Simulation summary

formula & symmetry & method & elastic constant C13 [GPa] & elastic constant C33 [GPa] & elastic constant C44 [GPa] & largest spin moment on one atom [μB] \\
\hline
Ba$_{2}$GeMoO$_{6}$ & P4/mmm & PBE & 58.79 & 137.1 & 92.50 & 0.473 \\